Computed values

Q: What does SevenNet-0 (machine-learned potential) give for Ga4Sb3As in P-43m?
A: The V/N is 28.4 Å3/atom.